DFT results

W2TeSeS2 [Cm] was studied in r2SCAN+rVV10, where its density equals 8.51 g/cm³, its energy above competing phases equals 25 meV/atom and its cohesive energy equals 5.31 eV/atom. Within optB86b-vdW, intermetallic TiAg2 [P-3m1, No. 164] is found to have a net magnetic moment of 0.00 μB per atom. Within r2SCAN+rVV10, a (001)-oriented surface of BaNbVO6 (barium niobium vanadium oxide) [Pmc2_1, No. 26] is found to have a surface energy of 0.88 J/m². Within HSE06+D3, W2MoSe4S2 [R3m, No. 160] is found to have a net magnetic moment of 0.00 μB per atom.